α-cristobalite SiO2(101) with 4.9 single silanols per nm², reaction O-AlMe(OiPr)* + H2O + H2O → O-Al(OH)(OiPr)* + CH4 + H2O (co-reactant's ligand exchange; following O-H* + AlMe2(OiPr) → O-AlMe(OiPr)* + CH4; the grafted Al is bonded to one O and one OH of the surface), 1.63 nm² cell | r2SCAN+rVV10 | d(Al-O) of the new bond, product 1.73 Å
hydroxylated alpha-Al2O3 (0001) surface with 15.3 bridging OH groups per square nanometre, reaction O-AlMeCl* + H2O → O-AlCl(OH)* + CH4 (co-reactant's ligand exchange; following O-H* + AlMe2Cl → O-AlMeCl* + CH4; the grafted Al is bonded to one O and two OH of the surface), 1.37 nm² cell | r2SCAN+rVV10 | d(Al-O) of the new bond, product 1.78 Å